DFT results

PBEsol gives rhombohedral Al2PAs [R3m] (-2.4% equibiaxial strain in (11-20)) an atomic volume of 21.0 Å³/atom.
PBEsol predicts that perovskite CdSnO3 has an atomic volume of 12.1 Å³/atom.